| Compound | System | Functional | Remark | Result |
|---|---|---|---|---|
| reduced-density amorphous InGaZnO4 (ρ = 5.53 g cm⁻³) | Ga atom (bonded to 5 O; 3.24 Å from the defect) at interstitial H (charge -1; as a hydroxyl; nearest metals In at 2.5 Å, In at 2.7 Å, Ga at 2.9 Å, In at 3.0 Å and Ga at 3.0 Å) | HSE06 on r2SCAN geometries | such values missed their lab check; a learned potential made the glass; it may ionize in a larger cell; metals trap two of the electrons, and in HSE06 such forms are almost never as stable as charge +1; the sign means little, as η is near 1 | gallium-71 quadrupolar coupling C_Q 6.2 MHz |
| amorphous-phase Ga2O3 | Ga atom (bonded to 5 O at 1.83 to 2.05 Å), pristine structure from quench run 4 | HSE06 on r2SCAN geometries | such values missed their lab check; a learned potential made the glass | gallium-71 quadrupolar coupling C_Q 9.9 MHz |
| amorphous In-Ga oxide (In:Ga = 1:1) | Ga atom (bonded to 5 O; 3.79 Å from the defect) at an O vacancy (charge 0; the missing O was bonded to 1 In and 2 Ga; nearest metals Ga at 1.6 Å, In at 1.6 Å, Ga at 2.7 Å, Ga at 3.0 Å and In at 3.2 Å) | HSE06 on r2SCAN geometries | such values missed their lab check; a learned potential made the glass | gallium-71 quadrupolar coupling C_Q -14.8 MHz |
| amorphous In-Ga-Zn oxide (In:Ga:Zn = 4:1:1) | Ga atom (bonded to 4 O; 2.07 Å from the defect) at an O vacancy (charge +2; the missing O was bonded to 3 In and 1 Ga; nearest metals Ga at 2.1 Å, In at 2.5 Å, In at 2.5 Å, In at 2.6 Å and Zn at 2.8 Å) | HSE06 on r2SCAN geometries | such values missed their lab check; a learned potential made the glass; the sign means little, as η is near 1 | gallium-71 quadrupolar coupling C_Q 21.2 MHz |
| In-Ga-Zn oxide (amorphous, 2:1:3 metal atomic ratio) | Ga atom (bonded to 4 O; 3.40 Å from the defect) at interstitial H (charge +1; as a hydroxyl; nearest metals Zn at 2.5 Å, Zn at 2.5 Å, In at 2.7 Å, Zn at 2.7 Å and In at 3.0 Å) | LAK on r2SCAN geometries | such values missed their lab check; a learned potential made the glass; the sign means little, as η is near 1 | gallium-71 quadrupolar coupling C_Q 16.1 MHz |
| In-Ga-Zn oxide (amorphous, 2:2:1 metal atomic ratio) | Ga atom (bonded to 4 O at 1.84 to 1.85 Å), pristine structure from quench run 4 | HSE06 on r2SCAN geometries | such values missed their lab check; a learned potential made the glass | gallium-71 quadrupolar coupling C_Q -13.3 MHz |
| amorphous In-Ga-Zn oxide (In:Ga:Zn = 1:1:4) | Ga atom (bonded to 4 O; 3.91 Å from the defect) at an O vacancy (charge +2; the missing O was bonded to 1 In, 1 Ga and 2 Zn; nearest metals Ga at 2.0 Å, Zn at 2.1 Å, Zn at 2.6 Å, In at 2.7 Å and Zn at 3.2 Å) | r2SCAN | such values missed their lab check; a learned potential made the glass; includes a lasting rearrangement of the glass | gallium-71 quadrupolar coupling C_Q 14.4 MHz; asymmetry ηQ of the quadrupole coupling tensor 0.31 |
| amorphous Ga-Zn oxide (Ga:Zn = 2:1) | Ga atom (bonded to 4 O; 3.79 Å from the defect) at an O vacancy (charge +2; the missing O was bonded to 2 Ga and 1 Zn; nearest metals Zn at 2.6 Å, Ga at 2.9 Å, Ga at 3.0 Å, Ga at 3.1 Å and Ga at 3.2 Å) | HSE06 on r2SCAN geometries | such values missed their lab check; a learned potential made the glass | gallium-71 quadrupolar coupling C_Q -16.9 MHz |
| In-Ga-Zn oxide (amorphous, 3:1:1 metal atomic ratio) | Ga atom (neighbours O at 1.84, 1.88 and 1.89 Å; H at 1.59 Å; nearest metal Ga at 2.88 Å; 1.59 Å from the defect) at an O vacancy holding one H (charge -1; as H on metal; the missing O was bonded to 2 In and 1 Ga; nearest metals Ga at 1.9 Å, In at 2.2 Å, In at 2.5 Å, In at 3.5 Å and In at 3.7 Å) | HSE06 on r2SCAN geometries | such values missed their lab check; a learned potential made the glass; it may ionize in a larger cell; metals trap two of the electrons, and in HSE06 such forms are almost never as stable as charge +1 | gallium-71 quadrupolar coupling C_Q 17.2 MHz; asymmetry ηQ of the quadrupole coupling tensor 0.77 |
| amorphous ternary oxide containing indium and gallium in a mole ratio of 1 to 2 | Ga atom (bonded to 5 O at 1.86 to 2.06 Å) (the higher in coupling of 2 such), pristine structure from quench run 1 | HSE06 on r2SCAN geometries | such values missed their lab check; a learned potential made the glass | gallium-71 quadrupolar coupling C_Q -16.8 MHz |
| In-Ga-Zn oxide (amorphous, 1:3:2 metal atomic ratio) | Ga atom (bonded to 4 O; 3.73 Å from the defect) at interstitial H (charge -1; as H on metal; nearest metals Zn at 1.7 Å, Zn at 1.7 Å, Ga at 2.8 Å, Ga at 3.0 Å and Ga at 3.4 Å) | r2SCAN | such values missed their lab check; a learned potential made the glass; usually not the lowest form at this charge | gallium-71 quadrupolar coupling C_Q 15.8 MHz; asymmetry ηQ of the quadrupole coupling tensor 0.53 |
| In-Ga-Zn oxide (amorphous, 2:3:1 metal atomic ratio) | Ga atom (neighbours O at 1.85, 1.86 and 1.86 Å; H at 1.61 Å; nearest metal Ga at 3.08 Å; 1.61 Å from the defect) at an O vacancy holding one H (charge +1; as H on metal; the missing O was bonded to 1 In, 2 Ga and 1 Zn; nearest metals Ga at 2.0 Å, Ga at 2.2 Å, Zn at 2.2 Å, In at 2.6 Å and Ga at 2.9 Å) | LAK on r2SCAN geometries | such values missed their lab check; a learned potential made the glass; includes a lasting rearrangement of the glass | gallium-71 quadrupolar coupling C_Q 22.3 MHz; asymmetry ηQ of the quadrupole coupling tensor 0.47 |
| In-Ga-Zn oxide (amorphous, 1:1:2 metal atomic ratio) | Ga atom (bonded to 4 O; 3.62 Å from the defect) at interstitial H (charge +1; as a hydroxyl; nearest metals Ga at 2.4 Å, Zn at 2.5 Å, Ga at 3.2 Å, In at 3.3 Å and In at 3.6 Å) | LAK on r2SCAN geometries | such values missed their lab check; a learned potential made the glass | gallium-71 quadrupolar coupling C_Q -13.4 MHz |
| amorphous Ga-Zn oxide (Ga:Zn = 1:5) | Ga atom (bonded to 4 O; 2.31 Å from the defect) at an O vacancy holding two H (charge +2; as one H on metal and a hydroxyl; the missing O was bonded to 2 Ga and 1 Zn; nearest metals Ga at 1.4 Å, Zn at 1.9 Å, Ga at 2.3 Å, Zn at 3.6 Å and Zn at 3.6 Å) | HSE06 on r2SCAN geometries | such values missed their lab check; a learned potential made the glass; includes a lasting rearrangement of the glass | gallium-71 quadrupolar coupling C_Q 26.2 MHz |
| amorphous ternary oxide containing indium and gallium in a mole ratio of 3 to 1 | Ga atom (bonded to 4 O; 3.57 Å from the defect) at an O vacancy (charge +2; the missing O was bonded to 2 In and 1 Ga; nearest metals In at 2.4 Å, In at 2.5 Å, Ga at 3.0 Å, In at 3.2 Å and Ga at 3.4 Å) | HSE06 on r2SCAN geometries | such values missed their lab check; a learned potential made the glass | gallium-71 quadrupolar coupling C_Q 14.9 MHz |
| amorphous In-Ga-Zn oxide (In:Ga:Zn = 1:3:6) | Ga atom (bonded to 4 O; 2.80 Å from the defect) at interstitial H (charge -1; as a hydroxyl; nearest metals Zn at 2.4 Å, Zn at 2.4 Å, Zn at 2.6 Å, Ga at 2.7 Å and Ga at 2.8 Å) | LAK on r2SCAN geometries | such values missed their lab check; a learned potential made the glass; metals trap two of the electrons, and in HSE06 such forms are almost never as stable as charge +1; includes a lasting rearrangement of the glass | gallium-71 quadrupolar coupling C_Q 16.9 MHz |
| In-Ga-Zn oxide (amorphous, 2:1:1 metal atomic ratio) | Ga atom (bonded to 4 O; 2.78 Å from the defect) at an O vacancy holding two H (charge 0; as two H on metals; the missing O was bonded to 1 In, 1 Ga and 1 Zn; nearest metals Zn at 1.5 Å, Ga at 2.0 Å, In at 2.2 Å, Ga at 2.8 Å and Zn at 3.7 Å) | r2SCAN | such values missed their lab check; a learned potential made the glass | gallium-71 quadrupolar coupling C_Q -21.7 MHz; asymmetry ηQ of the quadrupole coupling tensor 0.45 |
| amorphous ternary oxide containing indium and gallium in a mole ratio of 1 to 5 | Ga atom (bonded to 4 O; 3.92 Å from the defect) at an O vacancy holding one H (charge +1; as H on metal; the missing O was bonded to 3 Ga; nearest metals Ga at 2.0 Å, Ga at 2.2 Å, Ga at 2.7 Å, Ga at 3.0 Å and Ga at 3.3 Å) | r2SCAN | such values missed their lab check; a learned potential made the glass; includes a lasting rearrangement of the glass | gallium-71 quadrupolar coupling C_Q 18.8 MHz; asymmetry ηQ of the quadrupole coupling tensor 0.50 |
| amorphous In-Ga-Zn oxide (In:Ga:Zn = 2:1:2) | Ga atom (bonded to 4 O; 3.35 Å from the defect) at an O vacancy holding one H (charge -1; as H on metal; the missing O was bonded to 3 In and 1 Ga; nearest metals Ga at 1.6 Å, In at 2.2 Å, In at 2.4 Å, In at 2.5 Å and Ga at 3.4 Å) | HSE06 on r2SCAN geometries | such values missed their lab check; a learned potential made the glass; it may ionize in a larger cell; metals trap two of the electrons, and in HSE06 such forms are almost never as stable as charge +1; includes a lasting rearrangement of the glass | gallium-71 quadrupolar coupling C_Q 22.0 MHz |
| amorphous ternary oxide containing gallium and zinc in a mole ratio of 5 to 1 | Ga atom (bonded to 5 O; to 4 O without the defect; 3.53 Å from the defect) at an O vacancy holding two H (charge 0; as two H on metals; the missing O was bonded to 3 Ga; nearest metals Ga at 1.6 Å, Ga at 2.0 Å, Ga at 2.1 Å, Ga at 3.5 Å and Ga at 3.5 Å) | LAK on r2SCAN geometries | such values missed their lab check; a learned potential made the glass; the sign means little, as η is near 1 | gallium-71 quadrupolar coupling C_Q 6.3 MHz |